First-principles data

Task: estimate the r2SCAN+rVV10 result for GdHBr [R3m, rhombohedral].
Answer: bulk modulus 52 GPa

Task: estimate the r2SCAN result for Nb$_{3}$Mo$_{9}$Mn$_{8}$C$_{4}$ [R32, rhombohedral].
Answer: bulk modulus 199 GPa

Q: What does r2SCAN give for BiVO$_{4}$ [P2$_{1}$/c, monoclinic]?
A: The bulk modulus is 56 GPa.
As measured, BiVO4 (C2/c) has a bulk modulus of 150 GPa.

Task: estimate the PBEsol result for TiTa$_{2}$FeCoGeC$_{3}$ [P4mm, tetragonal].
Answer: bulk modulus 257 GPa

Task: estimate the r2SCAN result for CsGaTe$_{2}$ [C2/c, monoclinic].
Answer: bulk modulus 11 GPa

Task: estimate the r2SCAN result for Mo3B [Cmcm].
Answer: bulk modulus 287 GPa

Task: estimate the r2SCAN+U result for Na$_{6}$Li$_{2}$Co$_{5}$MnW$_{6}$O$_{28}$ [Cm, monoclinic].
Answer: bulk modulus 60 GPa

Task: estimate the r2SCAN+U result for Sr2BiFeO6 [P21/m].
Answer: bulk modulus 142 GPa